NbMo (space group Fd-3m); hybrid DFT (HSE06); elastic constant C44 36.43 GPa; Poisson's ratio (Hill average) 0.383; longitudinal speed of sound in a polycrystal 5.758 km/s; transverse speed of sound in a polycrystal 2.507 km/s; elastic Debye temperature 332.1 K; vs experiment: Nb0.5Mo0.5 (alloy, bcc, Im-3m): Debye temperature = 380 K (calorimetric)
LiHfIrGe (space group F-43m); DFT (PBEsol); elastic constant C44 110.4 GPa; Poisson's ratio (Hill average) 0.302; longitudinal speed of sound in a polycrystal 4.635 km/s; transverse speed of sound in a polycrystal 2.468 km/s; elastic Debye temperature 333.8 K
ReRhCoSi (space group F-43m); HISS; elastic constant C44 102.3 GPa; largest spin moment on one atom 2.177 μB; Poisson's ratio (Hill average) 0.363; longitudinal speed of sound in a polycrystal 5.438 km/s; transverse speed of sound in a polycrystal 2.525 km/s; elastic Debye temperature 357.1 K
SrZn3Si (space group I4mm); DFT (PBEsol); elastic constant C44 51.62 GPa; Drude plasma energy (mean over directions) 5.502 eV; Drude plasma energy (in the basal plane) 5.362 eV; Drude plasma energy (along c) 5.771 eV; resistivity times mean free path, ρλ (mean over directions) 13.94 10⁻¹⁶ Ω m²; resistivity times mean free path, ρλ (in the basal plane) 14.31 10⁻¹⁶ Ω m²
Sc2In3Ga3N8 (space group P3m1); PET-OMAD-S (machine-learned potential); elastic constant C44 52.49 GPa; Poisson's ratio (Hill average) 0.322; longitudinal speed of sound in a polycrystal 6.282 km/s; transverse speed of sound in a polycrystal 3.217 km/s; elastic Debye temperature 449.3 K
Mn3CdN (space group Pm-3m); DFT (PBEsol) (remark: not the ground state); elastic constant C44 116.4 GPa; largest spin moment on one atom 1.353 μB; Poisson's ratio (Hill average) 0.262; longitudinal speed of sound in a polycrystal 6.434 km/s; transverse speed of sound in a polycrystal 3.656 km/s; elastic Debye temperature 541.2 K
In4GaAs3Sb2 (space group R3m); DFT (PBEsol); elastic constant C44 21.75 GPa; Poisson's ratio (Hill average) 0.303; Vickers hardness (empirical estimate) 3.440 GPa; longitudinal speed of sound in a polycrystal 3.795 km/s; transverse speed of sound in a polycrystal 2.019 km/s; elastic Debye temperature 217.0 K
MgPtSi (space group F-43m); HSE12; elastic constant C44 28.50 GPa; Poisson's ratio (Hill average) 0.389; longitudinal speed of sound in a polycrystal 4.526 km/s; transverse speed of sound in a polycrystal 1.930 km/s; elastic Debye temperature 251.1 K